Computed values

When Ni2CuZn3 (110) (P4/mmm, no. 123) (7.6 Å thick film) is calculated with MACE-MPA-0 (machine-learned potential), the specific surface energy is 1.37 J m⁻².